In$_7$S$_{10}$ (space group R32) by r²SCAN+rVV10 shifted to the HSE06 gap -> refractive index n (λ → ∞) 2.35, electronic contribution to the dielectric constant 5.54, refractive index at 589 nm 2.49, birefringence in the long-wavelength limit 0.024, Δn(589 nm) 0.036, direct absorption onset at α = 1 μm⁻¹ 2.85 eV
SrAuF6 (space group P-1) by r²SCAN shifted to the HSE06 gap -> refractive index n (λ → ∞) 1.86, electronic contribution to the dielectric constant 3.46, refractive index at 589 nm 2.02, birefringence in the long-wavelength limit 0.295, Δn(589 nm) 0.583, direct absorption onset at α = 1 μm⁻¹ 2.61 eV
Au$_2$SrS$_4$ (space group I4$_1$/a) by r²SCAN shifted to the HSE06 gap -> refractive index n (λ → ∞) 2.89, electronic contribution to the dielectric constant 8.37, refractive index at 589 nm 3.65, birefringence in the long-wavelength limit 0.534, Δn(589 nm) 0.941, direct absorption onset at α = 1 μm⁻¹ 1.96 eV
Co$_6$Ba$_6$O$_{16}$F (space group Cm) by r²SCAN+U shifted to the HSE06 gap -> refractive index n (λ → ∞) 2.32, electronic contribution to the dielectric constant 5.37, refractive index at 589 nm 2.59, birefringence in the long-wavelength limit 0.133, Δn(589 nm) 0.237, direct absorption onset at α = 1 μm⁻¹ 2.13 eV